First-principles data

Task: estimate the harmonic transition-state theory on RPBE//rev-vdW-DF2 result for the reaction H2* → 2 H* on Si-terminated C49-TiSi2(021) (axes a < c < b) (remark: DFT didn't follow the whole path).
Answer: log10 of the forward rate coefficient in s⁻¹ at 200 °C 7.2, log10 of the forward rate coefficient in s⁻¹ at 300 °C 7.7, log10 of the forward rate coefficient in s⁻¹ at 400 °C 8.1, common logarithm of the rate constant of the back reaction in s⁻¹ per site, at 300 °C and unit coverages 6.5 and log10 of the reactive uptake coefficient per gas-surface collision at T = 300 °C -3.8

Task: estimate the HSE06 ΔSCF on r²SCAN+rVV10 geometries result for a surface O atom (bonded to H and Ga, and to In of the adsorbate; donating an H bond to O; 1.7 Å below the adsorbate-free surface's top heavy atom) beside the adsorbed product of the step O-In(NMe2)2* + H2O → O-In(NMe2)(OH)* + HNMe2 (earlier: In(NMe2)3 monomer binds at O-H and loses NMe2 as HNMe2) on amorphous InGaZnO₄ bearing 6.9 OH groups per square nanometer (surface coverage 0.86 nm⁻²) (remark: its lab check passed, but had no case like this; one small patch, and a learned potential made the glass; the surface is metastable, as it has a lower form; the product may have lower forms).
Answer: binding energy E_b of the oxygen 1s level with respect to the vacuum level of the surface without adsorbates (calibrated to one measured line) 535.80 eV and O 1s core-level shift with respect to the substrate line 1.26 eV

Q: What does r²SCAN with half a core hole give for an O atom (neighbours Ga at 1.80 Å (which has 4 O), Zn at 1.97 Å (4 O), In at 2.13 Å (6 O)) in amorphous In-Ga-Zn oxide (In:Ga:Zn = 4:1:1) (defect-free, quenched sample 1, 1 eV broadening, energy scale calibrated to ZnO's measured peak) (remark: such values missed their lab check; a learned potential made the glass)?
A: The E_onset (O K-edge, σ = 0.25 Mb) is 532.33 eV, the centre of gravity of the oxygen K-edge X-ray absorption spectrum over 528–548 eV is 538.62 eV, the O K-edge NEXAFS peak position (1st of 2) is 536.3 eV and the O K-edge absorption peak energy (2nd of 2 peaks) is 538.5 eV.

Task: estimate the r²SCAN-D4//ωB97X-D3(BJ) result for the gas-phase dissociative ionization e⁻ + AlH2(nBu) → AlH2⁺ + nBu + 2 e⁻ (remark: not checked against measurements).
Answer: thermochemical reaction threshold ΔE(0 K) 10.32 eV

Q: What does r²SCAN-D4//PBE0-D3(BJ) give for the gas-phase reaction MoO2Br → MoOBr + O (remark: not checked against measurements)?
A: The heat of reaction, ΔH, at 298 K is 630.2 kJ/mol.

Task: estimate the RPBE on rescaled rev-vdW-DF2 geometries result for Mg in place of one Ir atom in the top plane of the stepped Ir(211) surface (remark: the same calculation in rev-vdW-DF2 missed its lab check on pure metals).
Answer: formation energy of substitutional Mg on the Ir site (referenced to the elemental solids) -1.72 eV and ΔE_seg (this site minus the equivalent site at 4.6 Å depth) -1.23 eV

Task: estimate the B2GP-PLYP-D3(BJ)//ωB97X-D3(BJ) result for gaseous ReI4 (name: rhenium tetraiodide) (remark: not checked against measurements; probably a little low, as the bonds to iodine come out too short).
Answer: vertical electron affinity 2.67 eV and anion VDE 3.79 eV

Task: estimate the PBE0-D3(BJ)/SMD//B3LYP-D4 with no outer waters result for the formation of trigonal-bipyramidal [Mg(NH₃)(OH)(H₂O)₃]⁺(aq) from octahedral [Mg(NH₃)(OH)(H₂O)₄]⁺(aq) (both singlets) (water gained or lost referenced to the liquid) (remark: not checked against measurements).
Answer: standard Gibbs energy change at 25 °C 6.1 kJ/mol

Q: What does ωB97M-V//ωB97X-D3(BJ) give for the gas-phase dissociative ionization e⁻ + Ta(GeH3)Cl4 → Ta(GeH3)Cl3⁺ + Cl + 2 e⁻ (remark: not checked against measurements)?
A: The thermochemical reaction threshold ΔE(0 K) is 10.96 eV.

Task: estimate the r²SCAN+rVV10 on r²SCAN geometries result for the recoil ejection of O from the surface of rearranged form of amorphous SiO2 with OH (kick along the outward normal to the O atom, which has 2 O-Si bonds to the surface and lies 1.59 Å below the highest atom, 1.45 nm² cell at 0 K) (remark: not checked against measurements; a learned potential made the glass).
Answer: energy cost of removing a neutral oxygen atom with all atomic positions fixed 9.37 eV

Q: What does r²SCAN+rVV10 give for a bilayer of H-WSTe (S-W-Te from the bottom) on MoSe2 in AbA BcB stacking (site letters run upward, cations lowercase and anions uppercase, layers constrained to equal in-plane lattice constants) (remark: not checked against measurements)?
A: The theoretical band gap is 0.79 eV.

Task: estimate the HSE06 (relaxed in HSE06) result for an interstitial O2 molecule in amorphous In-Ga-Zn oxide (In:Ga:Zn = 1:3:2) (at a site beside a void where it rests at charge 0 as a triplet O2 molecule, with O bonded to no metal, and O bonded to no metal) (remark: a learned potential made the glass; not checked against measurements, and a related check on crystals missed; one site in one model).
Answer: transition level ε(2-/0) measured down from the CBM 0.83 eV, transition level ε(-/0) measured down from the CBM 1.25 eV and transition level ε(2-/-) measured down from the CBM 0.41 eV

Task: estimate the PBEsol on rescaled r²SCAN geometries result for a free-standing (111) slab, 1.9 nm thick, of Ag (space group Fm3̄m) (8-layer slab).
Answer: DOS at E_F 0.283 states/(eV atom)

Task: estimate the r²SCAN+rVV10 result for a full inhibitor layer of phenylphosphonic acid (bound by PhPO3H2 + OH* → PC6H5O3* + H* + H2O) on amorphous HfO2 with 6.7 OH per nm² (1.19 nm² cell, 3.3 molecules per nm²) (remark: one patch of a glass that a learned potential made; some protons have moved; the first product reacted further).
Answer: fraction of surface area covered by the molecules' vdW spheres 0.89, diameter of the largest gap in the layer 1.7 angstrom and mean h_top of the molecules, measured from the surface 5.3 angstrom

Task: estimate the r2SCAN result for I trapped at a vacancy of Ti in TiN (space group Fm-3m) (I next to 6 N and 4 Ti, including the vacancy's formation, I taken from I2 gas, removed Ti referred to the pure element) (remark: not checked against measurements).
Answer: energy of solution ΔE_sol (ZPE not included) 13.25 eV and dissolution energy including zero-point vibrational energy 13.28 eV

Task: estimate the r²SCAN+rVV10 result for a Cl atom (in Cl3Ti; bonded to Ti, and to Si of the surface; one of 2 alike) of reacted TiCl4 (split into Cl3Ti (on Ni and Si) and Cl (on Si)) on pristine (010) facet of Pnma NiSi (smallest lattice constant b) (surface coverage 0.89 nm⁻²) (remark: the thin slab distorts; the surface is metastable, as it has a lower form; other products may be lower).
Answer: interatomic distance between bonded Cl and Ti atoms 2.56 angstrom, d(Cl–Si_surf) 2.20 angstrom and vertical offset Δz from the highest non-H atom of the pre-adsorption surface 2.1 angstrom